First-principles data

[r²SCAN+rVV10] Zr(NEtMe)4 adsorbed on bare Pd(111), coverage 0.61 per nm², intact: shortest Zr(adsorbate)-Pd(surface) bond length = 2.79 Å, shortest N(adsorbate)-Pd(surface) bond length = 2.18 Å, largest adsorption-induced change in Zr-N bond length = 0.135 Å, largest adsorption-induced change in C-N bond length = 0.029 Å, largest Δr(C–C) upon adsorption = -0.013 Å